Computed values

| compound | case | functional | remark | length of the Al atom's shortest bond, to O [Å] | Bader charge of the Al atom [e] |
|---|---|---|---|---|---|
| Al in place of N in the a-HfO2 stack between TiN(001) electrodes, with an added 5.2 O/nm² | at interface 1, 0.7 Å away from the last atomic plane of the electrode, bonded to 1×Hf and 5×Ti, 8.6×10¹³ cm⁻² | r2SCAN | one site in one model; the defect moves or rebonds away from this site; includes another atom's leaving its site | 1.74 | 1.99 |
| Al on Mo's site in a stack of monoclinic HfO2(010) between Mo(110) electrodes | interface 1, electrode-side interfacial plane, coordination 10 Mo + 1 O, 9.4×10^13 cm^-2 | r2SCAN | one site in one model | 1.93 | 1.15 |